Simulation summary

1. hexagonal zirconium (Zr) (space group #194), Cu diffusing interstitially: optB86b-vdW on r²SCAN geometries (remark: not checked against measurements; a lower path may be missing; activation energies built on it missed their lab check) 3D migration barrier 0.23 eV
2. orthorhombic nickel monosilicide (NiSi) (space group #62), MnP prototype, b < a < c setting, [100] tensile loading, other stresses relaxed to zero: r2SCAN meta-GGA (remark: past the peak, where the crystal may have given way) ε_trans along [010] at ε_axial = +4.4% -4.6 %
3. outward diffusion of O at the Al/Ni-terminated NiAl(110) surface, the most weakly bound atom of an adsorbed layer of 10.0 O atoms/nm² (7 per cell), with the others left on the surface, from its most stable site up to 2.15 Å deep to that on the surface: BEEF-vdW + harmonic transition-state theory on rescaled rev-vdW-DF2 geometries and vibrations (remark: not checked against measurements; the saddle leads to a state with another adatom moved) log10 of the rate coefficient in 1/s at 200 °C 4.6, log10 of the rate coefficient in 1/s at 300 °C 6.0, log10 of the rate coefficient in 1/s at 400 °C 7.0
4. polar Pca2₁ orthorhombic ZrO₂, -1% biaxial strain relative to the polar phase's (001) plane, lowest-energy orientation for this phase: r²SCAN+rVV10 ECN(Zr) 6.8, mean Zr bond length 2.139 angstrom, ECN(O) 3.4, mean O bond length 2.137 angstrom